Simulation summary

compound  symmetry  functional  atomic volume [Å^3/atom]
NbCrMnO6  P4_2nm, no. 102  r2SCAN  10.3
Be5Au4Pd  P4/mmm, no. 123  r2SCAN  12.5